{"compound": "Sc2Cd2O", "space_group": "Fd-3m", "system": "(331) surface plane", "method": "r2SCAN+rVV10", "surface energy [J/m2]": 1.20}
{"compound": "Cr5C4N", "space_group": "Amm2", "system": "(021) surface plane, no spin", "method": "PBEsol", "surface energy [J/m2]": 3.98}
{"compound": "Ti2Mo2C3", "space_group": "R-3m", "system": "(10-17) surface plane", "method": "r²SCAN", "surface energy [J/m2]": 1.83}
{"compound": "Rh3Sn2Si", "space_group": "P-62m", "system": "(11-21) surface plane", "method": "r²SCAN", "surface energy [J/m2]": 1.47}
{"compound": "CsVW2N6", "space_group": "I41/a", "system": "(100) surface plane", "method": "r²SCAN", "surface energy [J/m2]": 0.66}
{"compound": "Zr3Os4Al", "space_group": "R-3m", "system": "(11-20) surface", "method": "r²SCAN", "surface energy [J/m2]": 2.55}
{"compound": "FeCoGe2", "space_group": "P21", "system": "(210) surface plane", "method": "r²SCAN", "surface energy [J/m2]": 1.29}
{"compound": "alpha-NaVO3", "space_group": "C2/c", "system": "(20-1) surface", "method": "r2SCAN+rVV10", "surface energy [J/m2]": 0.59}
{"compound": "AlAs", "space_group": "Pbam", "system": "(601) surface plane", "method": "r2SCAN+rVV10", "surface energy [J/m2]": 0.85}
{"compound": "Cs4Ba3Bi(CO3)4SeF3", "space_group": "Pm", "system": "(010) surface", "method": "r2SCAN+rVV10", "surface energy [J/m2]": 0.30}
{"compound": "Hg3SeS2", "space_group": "Pnma", "system": "(001) surface plane", "method": "r2SCAN+rVV10", "remark": "perhaps lowered by a distortion", "surface energy [J/m2]": 0.28}
{"compound": "HfSnO4", "space_group": "Pmmm", "system": "(111) surface", "method": "r²SCAN", "surface energy [J/m2]": 1.66}
{"compound": "Ag3TaTe4", "space_group": "P-43m", "system": "(111) surface plane", "method": "r2SCAN+rVV10", "remark": "may be polar", "surface energy [J/m2]": 0.60}
{"compound": "ScHf2N3", "space_group": "Immm", "system": "(001) surface plane", "method": "PBEsol", "surface energy [J/m2]": 1.68}
{"compound": "ZrNb5", "space_group": "P-3m1", "system": "(10-10) surface plane", "method": "r2SCAN+rVV10", "surface energy [J/m2]": 2.58}
{"compound": "WSeS", "space_group": "P-3m1", "system": "(0001) surface plane", "method": "r2SCAN+rVV10", "surface energy [J/m2]": 0.19}